Be$_{3}$P$_{2}$ (beryllium phosphide) (space group P$\bar{3}$m1) by r2SCAN meta-GGA -> formation energy per atom -0.15 eV/atom
AgBiTe$_{2}$ (silver bismuth telluride) (space group P3m1) by r²SCAN+rVV10 -> formation energy per atom -0.17 eV/atom
MgNiSi$_{2}$ (magnesium nickel silicide) (space group Cmcm) by DFT (PBEsol) -> formation energy per atom -0.36 eV/atom
CsAgF3 (space group Pm-3m) by r2SCAN meta-GGA -> formation energy per atom -2.08 eV/atom
ThRhAl$_{2}$ intermetallic (space group Cmcm) by r2SCAN meta-GGA -> formation energy per atom -0.81 eV/atom
AcPt$_{2}$Ge$_{2}$ (actinium platinum germanide) (space group I4/mmm) by r2SCAN meta-GGA -> formation energy per atom -0.95 eV/atom
CoMnMoO6 (space group P42nm) by r²SCAN+rVV10 -> formation energy per atom -1.92 eV/atom
Th2Rh3Si5 (space group Ibam) by r2SCAN meta-GGA -> formation energy per atom -1.04 eV/atom
RbLaO$_{2}$ (rubidium lanthanum oxide) (space group R$\bar{3}$m) by r²SCAN+U -> formation energy per atom -2.90 eV/atom
Na$_{3}$BiSnO$_{5}$ (sodium bismuth tin oxide) (space group C2/m) by r2SCAN meta-GGA -> formation energy per atom -1.71 eV/atom
YRh$_{3}$B$_{2}$ (yttrium rhodium boride) (space group P6/mmm), nonmagnetic calculation by r2SCAN meta-GGA -> formation energy per atom -0.77 eV/atom
Mn3Rh4As (space group Im-3m) by r²SCAN+rVV10 -> formation energy per atom -0.47 eV/atom
FePt$_{3}$H (iron platinum hydride) (space group Pm$\bar{3}$m) by r2SCAN meta-GGA -> formation energy per atom -0.08 eV/atom
Bi$_{2}$RhS$_{4}$Br (space group C2/m) by r²SCAN+D3 -> formation energy per atom -0.54 eV/atom
Ir$_{6}$Ga$_{2}$B (iridium gallium boride) (space group I4/m) by DFT (PBE) -> formation energy per atom -0.18 eV/atom
La$_{6}$Mn$_{4}$P$_{4}$O$_{7}$ (space group P$\bar{4}$m2) by r2SCAN meta-GGA -> formation energy per atom -2.55 eV/atom
Sb2Se2S (space group P21/m) by r2SCAN meta-GGA -> formation energy per atom -0.29 eV/atom
Zr$_{2}$Mn$_{3}$Si (zirconium manganese silicide) (space group R$\bar{3}$m) by r2SCAN meta-GGA -> formation energy per atom -0.39 eV/atom
Y$_{2}$Mo$_{3}$Si$_{4}$ (yttrium molybdenum silicide) (space group P2$_{1}$/c) by DFT (PBE) -> formation energy per atom -0.67 eV/atom
BaPbV2O6 (space group Pmm2) by r²SCAN+U -> formation energy per atom -2.45 eV/atom
Ti$_{2}$Pt$_{6}$Al$_{7}$ intermetallic (space group R$\bar{3}$) by r2SCAN meta-GGA -> formation energy per atom -1.01 eV/atom
CsY$_{2}$CuSe$_{4}$ (cesium yttrium copper selenide) (space group Cmcm) by r²SCAN+rVV10 -> formation energy per atom -1.76 eV/atom
Cs$_{2}$GeI$_{2}$Br$_{4}$ (space group Cmmm) by HSEsol -> formation energy per atom -1.12 eV/atom
Cs$_{2}$Se (cesium selenide) (space group Cmce) by rev-vdW-DF2 -> formation energy per atom -1.05 eV/atom
natisite-type Li$_{2}$VSiO$_{5}$ by DFT (PBE) -> formation energy per atom -2.38 eV/atom
Mn$_{4}$NCl$_{5}$ (space group P31m) by r²SCAN+U -> formation energy per atom -1.25 eV/atom
CaPtSi (calcium platinum silicide) (space group P2$_{1}$3) by DFT (PBE) -> formation energy per atom -0.98 eV/atom
CaCO$_{2}$(SO$_{4}$) (space group C2) by HSE06 hybrid DFT -> formation energy per atom -1.90 eV/atom
potassium tetraiodopalladate (space group #123) by r²SCAN+rVV10 -> formation energy per atom -1.05 eV/atom
Cs$_{2}$HfO$_{3}$ (cesium hafnium oxide) (space group Cmcm) by r²SCAN+rVV10 -> formation energy per atom -2.76 eV/atom
HfNiGa (space group Pnma) by r2SCAN meta-GGA -> formation energy per atom -0.62 eV/atom
YRhAl$_{4}$ intermetallic (space group Cmcm) by DFT (PBE) -> formation energy per atom -0.67 eV/atom